Calculated properties

Ni<sub>6</sub>Mo<sub>2</sub>P<sub>3</sub> in Pmmn
functional: DFT (r2SCAN)
shear modulus: 83 GPa
elastic modulus: 222 GPa

double perovskite MoZnSr<sub>2</sub>O<sub>6</sub> in I4/m
functional: derived from HSE06, and from the study of doping limits (r2SCAN, against HSE06's band edges)
width of the Fermi-level window between the doping limits: 2.07 eV

In32CP31 in P-43m, (110) surface
functional: r2SCAN+rVV10
specific surface energy: 0.86 J/m²

Pb24CuSn7Te32 in R3m
functional: r2SCAN+rVV10
density ρ: 7.67 g/cm^3
energy above the convex hull of competing phases: 17 meV/atom
cohesive energy (E<sub>coh</sub>): 3.27 eV per atom
DOS at E<sub>F</sub>: 0.16 per eV per atom